DFT-r2SCAN gives In$_{6}$PAs$_{2}$Sb$_{3}$ (P1) a density of 5.463 g/cm³, a mean NN distance of 2.669 Å, a lattice constant a of 4.451 Å, a unit cell dimension b of 7.724 Å, a lattice parameter c of 11.79 Å and a mean distance between the indium site and the 4 closest atoms of 2.732 Å.
PET-MAD-S 1.6 (machine-learned potential) predicts that Ir$_{3}$Rh$_{3}$Pt$_{2}$Al$_{8}$ (Fmm2) (Fmm2 ordering, 43% unlike pairs) (remark: doubtful: it relaxed to a cell whose proportions differ from the given one's by over 8%) has an E − E(Fmm2 order, 57% unlike pairs) of 0.428 meV atom⁻¹.
DFT-HSE06 gives HfTa2VO8 (C222) (at 3 GPa) a highest spin moment of any atom of 2.527 μB.
DD-RSH-CAM gives HgInTeI (P3m1) (ε$_{biax}$ = -1.6% in the (0001) plane) a calculated minimum direct energy gap of 2.029 eV.
HSE06@PBE gives MgC2 (I4/mmm) a calculated E$_{gap}$ of 2.61 eV.
TASK predicts that SrRu$_{2}$Ga$_{5}$ (Immm) has a DOS within ~0.2 eV of E$_{F}$ of 0.433 states/eV per atom.
HSE06+D3 gives CuAs$_{2}$O$_{6}$ (P-1) (-2.4% [010] uniaxial strain, lateral dimensions fixed) a calculated E$_{gap}$ of 3.97 eV.
GW (G₀W₀@PBEsol) predicts that BaP$_{2}$O$_{4}$H$_{4}$ (Ccce) (under uniaxial strain of -0.5% in the [001] direction) has a calculated minimum direct energy gap of 7.713 eV.
DFT-r2SCAN predicts that CaPbAl$_{2}$O$_{5}$ (Cm) has an absorption edge at α = 10 μm⁻¹ of 3.365 eV, a reflectance at 589 nm of 14.19 %, an index of refraction n for 589 nm light of 2.208, an extinction coefficient at 589 nm of 0.000, an index of refraction n for 193 nm light of 2.185 and an extinction coefficient at 193 nm of 1.029.
MACE-MPA-0 (machine-learned potential) predicts that MgGeSbAs (C2) has an average volume per atom of 28.6 A^3/atom.
TM predicts that Nb$_{2}$W$_{3}$Mo$_{4}$ (P-3m1) (remark: doubtful: it includes the strain energy of another functional's geometry) has a formation energy from the elements of -0.10 eV/atom.
DFT-r2SCAN predicts that Sr$_{2}$NbN$_{3}$ (C2/c) (ε$_{biax}$ = +1% in the (001) plane) has an average volume per atom of 18.0 A^3/atom.
DFT-PBEsol gives Ru$_{3}$Ir (P3m1) (ε$_{biax}$ = -1.2% in the (0001) plane) a (0001) out-of-plane strain of 0.645 %.
r²SCAN+D3(BJ) predicts that HfPt$_{2}$S$_{2}$Se$_{4}$ (P-3m1) has a density of 7.967 g/cm³, a mean NN distance of 2.518 Å, a lattice constant a of 3.680 Å, a lattice parameter c of 16.86 Å and a mean distance between the hafnium site and the 6 closest atoms of 2.549 Å.
PET-OMAD-S (machine-learned potential) predicts that Cu2GeS3 (Imm2) (at 5 GPa) has an average volume per atom of 17.0 A^3/atom.
DFT-PBEsol predicts that InGa$_{4}$P$_{4}$Sb (Cm) has a formation energy from the elements of -0.28 eV/atom.
DFT-r2SCAN predicts that In6Te2S (C2/m) has a DOS within ~0.2 eV of E$_{F}$ of 0.301 states/eV per atom.
DFT-r2SCAN gives In$_{3}$AlN$_{4}$ (Cm) a lattice constant a of 12.60 Å, a unit cell dimension b of 3.424 Å, a lattice parameter c of 5.955 Å, a density of 6.247 g/cm³, a mean NN distance of 2.021 Å and a β (conventional cell) of 117.8 deg.
GLLB-SC predicts that HfTiO4 (Cmmm) has a calculated minimum direct energy gap of 4.395 eV.
PET-MAD-S 1.6 (machine-learned potential) predicts that RuRh$_{2}$In$_{3}$ (I4/mmm) (I4/mmm ordering, 67% unlike pairs) has a transverse wave speed c$_{T}$ in a polycrystalline solid of 2.595 km/s and a Debye characteristic temperature from elastic data of 338.7 K.
DFT-r2SCAN gives CdSc$_{2}$Zr (P4/mmm) a lattice constant a of 3.298 Å, a lattice parameter c of 8.434 Å, a density of 5.314 g/cm³, a mean NN distance of 3.119 Å, a shortest Zr–neighbor distance in the first coordination shell of 3.195 Å and a distance from zirconium to the furthest atom in its first coordination sphere of 3.298 Å.
DFT (LDA) predicts that MnIr$_{2}$Al (P4/mmm) has a formation energy from the elements of -0.47 eV/atom.
DFT (LDA) gives Cu$_{2}$TiSe$_{2}$Te (Imm2) (ε$_{biax}$ = -1.5% in the (001) plane) (remark: doubtful) a hole eff. mass (directional harmonic avg.) of 0.545 m₀.
MACE-MPA-0 (machine-learned potential) predicts that tetragonal germanium(IV) oxide has an incompressibility of 204 GPa. Experimentally, it has a bulk modulus of 258 GPa (rutile, K' fixed at 7).